Simulation summary

formula  space group  case  functional  remark  result
Co₈NbTa₂Ti  P3m1  -  r2SCAN  doubtful  DOS near E_F (about ±0.4 eV) 1.264 states/eV per atom; spin polarisation near the Fermi level -20.49 %; maximum atom-resolved spin moment 1.443 μ_B
GaSb  P3m1  neutral gallium antisite on the antimony site, 36-atom cell  PBE  -  average outward relaxation of the first-neighbor shell around the defect -0.163 Å; maximum host-atom displacement 0.170 Å
FeAl  -  (110) film, about 8 Å thick, with Rh for the outermost Al  r2SCAN  -  DOS near E_F (about ±0.2 eV) 0.633 states/eV per atom; spin polarisation near the Fermi level -48.27 %; maximum atom-resolved spin moment 3.345 μ_B
TiGeO₄  Cmmm  (010) surface, 6.4 Å film  PBEsol  -  IP 7.88 eV